Q: What does DFT (r2SCAN) give for Co2SiN3 (space group Cmc21)?
A: The ρ_calc is 5.11 g/cm³, the ΔE vs. competing phases is 149 meV/atom, the atomization energy per atom is 5.10 eV atom⁻¹ and the density of states at the Fermi level is 0.18 per eV per atom.

Q: What does DFT (r2SCAN) give for KTa2Mo2Si8N16 (space group Amm2)?
A: The ρ_calc is 4.85 g/cm³, the ΔE vs. competing phases is 28 meV/atom, the atomization energy per atom is 6.05 eV atom⁻¹ and the density of states at the Fermi level is 0.14 per eV per atom.

Q: What does r²SCAN+rVV10 give for CsScPt3 (space group P-3m1)?
A: The ρ_calc is 7.07 g/cm³, the ΔE vs. competing phases is 94 meV/atom, the atomization energy per atom is 5.47 eV atom⁻¹ and the density of states at the Fermi level is 0.78 per eV per atom.

Q: What does DFT (r2SCAN) give for Mn2Ni3Sb4 (space group P42/m)?
A: The ρ_calc is 7.31 g/cm³, the ΔE vs. competing phases is 169 meV/atom, the atomization energy per atom is 3.55 eV atom⁻¹ and the density of states at the Fermi level is 0.48 per eV per atom.